First-principles data

* InGaZnO4 in the amorphous state, O atom (bonded to 3 In and 1 Zn; to 4 In without the defect; 3.52 Å from the defect) at an O vacancy (charge +2; the missing O was bonded to 2 In and 2 Zn; nearest metals Zn at 2.0 Å, In at 2.2 Å, In at 2.5 Å, Zn at 2.6 Å and Ga at 3.1 Å): DFT-r2SCAN (remark: not checked against measurements; a learned potential made the glass; includes a lasting rearrangement of the glass; without the cell's charged background, about 0.2 eV higher per unit of positive charge; with the core hole its sign may differ) ΔEB(O 1s, initial state) with respect to the pristine-film O average -0.17 eV, initial-state oxygen 1s core-electron binding energy minus that of the same atom without the defect -0.17 eV